Simulation summary

HSE06 on r2SCAN geometries run on amorphous form of InGaZnO4, H atom (neighbours Ga at 1.76 Å (which has 4 O), In at 1.97 Å (5 O); nearest O at 2.47 and 2.51 Å) at interstitial H (charge -1; as H on metal; nearest metals Ga at 1.8 Å, In at 2.0 Å, Ga at 2.9 Å, In at 2.9 Å and In at 3.0 Å) (remark: such values missed their lab check, which had only other elements; a learned potential made the glass; usually not the lowest form at this charge) finished: C_Q(²H) = 0.053 MHz, quadrupolar asymmetry = 0.22